DFT results

DFT (PBEsol) predicts that TaRh2Al (P4/mmm) (remark: without LO-TO splitting) has a top zone-centre optical mode of 339 1/cm.
hybrid DFT (HSE06) predicts that Cd3Ag3Al2 (P-62m) has an electronic density of states near the Fermi level (within about 0.2 eV) of 0.214 states/eV per atom.